Simulation summary

A neutral B atom on Al's site in hydrogen-covered AlN(000-1) (3/4 ML H, 1.00 nm² supercell) was studied in HSE06-D3(BJ)//r2SCAN+rVV10 (remark: r2SCAN+rVV10 missed its lab check), where its segregation energy from the 6th to the 2nd atomic layer, negative if favorable equals -0.98 eV and its fourth-layer segregation energy, referenced to the sixth layer, negative if favourable equals -0.09 eV.